First-principles data

Formula	Space group	System	Theory	Remark	Surface energy [J/m2]	observed
tetragonal Si2W(001)	I4/mmm	15.7 Å thick film	GGA-PBEsol	-	2.81	-
AsCo2S2Sb(001)	P21	11.5 Å thick film	PW91	doubtful: it includes the strain energy of another functional's geometry	0.86	-
Cd3Sc(0001)	P63/mmc	7.2 Å thick film	GGA-PBEsol	-	0.96	-
AsLiMg(110)	F-43m	11.0 Å thick film	GGA-PBE	-	0.65	-
NOScV(11-20)	R3m	7.5 Å thick film	GGA-PBEsol	doubtful	2.25	-
CdHg2S3(11-20)	P3m1	6.3 Å thick film	GGA-PBE	-	0.25	-
rock-salt CaS(110)	Fm-3m	10.0 Å thick film	AM05	-	0.94	-
Ba2LaNbO6(010)	C2/m	6.1 Å thick film	GGA-PBEsol	-	0.91	-
CGeSi2(010)	Cm	8.6 Å thick film	MACE-MPA-0 (machine-learned potential)	-	1.09	-
beta-N4Sn3(0001)	-	3.4 Å thick film	MACE-MPA-0 (machine-learned potential)	-	0.84	-
Ge2Pd2Sr(100)	I4/mmm	4.4 Å thick film	WC	doubtful: it includes the strain energy of another functional's geometry	1.07	-
TeZn(110)	F-43m	13.1 Å thick film	r2SCAN+D4	-	0.41	surface energy 0.56 J/m² ((110) face, fracture energy, fracture experiments)
CoFe	Cmmm	(010) surface, 11.9 Å film	EAM (force field)	-	1.77	-
As2Ru2Sr(100)	I4/mmm	6.2 Å thick film	GGA-PBEsol	-	1.57	-
AlO3Y(11-20)	P3m1	8.3 Å thick film	LDA	-	1.16	-
hcp Y(0001)	-	16.7 Å thick film	GGA-PBE	doubtful: it includes the strain energy of another functional's geometry	1.01	-